First-principles data

formula, system, functional, remark, bond distance of the new Ge-Si bond in the product state [Å], bond distance of the new H-Si bond in the product state [Å]
clean Si(001)-2×1 with a single Ge atom at the nearest non-bonded equivalent surface site, "reaction GeH4(g) → GeH3* + H* (dissociative adsorption) at the two atoms of one dimer (bare Si and bare Si), 2.36 nm² surface cell", r²SCAN+rVV10, -, 2.37, 1.49
otherwise H-terminated Si(001)-(2×1) with rebonded SB steps, "reaction GeH3C4H9(g) → GeH2C4H9* + H* (dissociative adsorption) at two neighbouring rebonded atoms at a step's foot (bare Si and bare Si), 4.73 nm² surface cell", r²SCAN+rVV10, -, 2.39, 1.49
otherwise H-covered (0001) surface of 4H-SiC, "reaction GeH4(g) → GeH3* + H* (dissociative adsorption) at two neighbouring top atoms (bare Si and bare Si), 0.98 nm² surface cell", r²SCAN+rVV10, other bonds change too, 2.60, 1.49